Simulation summary

Formula, Symmetry, System, Functional, Result
TaSeS, "R3m, No. 160", 4/4 superlattice, DFT-LDA, density of states within about 0.4 eV of the Fermi level 0.655 states/eV per atom
TiCo2Si, Fm-3m, -, r2SCAN meta-GGA, density of states within about 0.4 eV of the Fermi level 0.219 states/eV per atom; spin polarisation near the Fermi level 98.86 %; largest spin moment on one atom 1.151 μB
ordered Ta₀.₅Nb₀.₅N, "Pmm2, No. 25", 1/1 superlattice, DFT (PBEsol), density of states within about 0.4 eV of the Fermi level 0.141 states/eV per atom
intermetallic La₂FeRuAl₆, "P4/mmm, No. 123", 2/2 superlattice, revTPSS, density of states within about 0.4 eV of the Fermi level 0.348 states/eV per atom
WB₂ (tungsten boride), "R-3m, No. 166", -, WC, density of states within about 0.4 eV of the Fermi level 0.277 states/eV per atom
ordered BaAg₂ZnSi₀.₅Ge₀.₅, "Pmm2, No. 25", 1/1 superlattice, HSE06 hybrid DFT, density of states within about 0.4 eV of the Fermi level 0.280 states/eV per atom
intermetallic YCd₃, "Fm-3m, No. 225", -, AM05, density of states within about 0.4 eV of the Fermi level 0.327 states/eV per atom
L10 VPt, -, -, PBEsol+SOC, density of states within about 0.4 eV of the Fermi level 0.831 states/eV per atom